Simulation summary

Sc2AlInSi4O14 [C2] | DFT (r2SCAN) | crystallographic density Dx: 3.848 g/cm³ | mean nearest-neighbor separation: 1.702 Å | unit-cell parameter a: 10.09 Å | b lattice parameter: 8.358 Å | lattice constant c: 6.466 Å | lattice angle β of the conventional cell: 116.0 degrees
elemental tantalum [Im-3m, no. 229], (110) face, 9.3 Å thick film | DFT (PBE) | DOS within ~0.2 eV of EF: 1.324 states/eV per atom
LuYCo4 [F-43m] | DFT (PBE) | DOS within ~0.4 eV of EF: 1.175 states/eV per atom | spin polarization around the Fermi energy: -53.97 % | maximum local spin moment: 1.116 Bohr magnetons
NbSe2Te2Ti [Pm, no. 6], P-for-Se substitution (next to 1 Nb and 2 Ti), on 1 of 8 sublattice sites | PBE+D3(BJ) | unit-cell parameter a: 6.159 Å | b lattice parameter: 3.554 Å | lattice constant c: 6.266 Å | average distance from the dopant site to its 3 nearest neighbors: 2.421 Å | volume change per atom: -0.906 %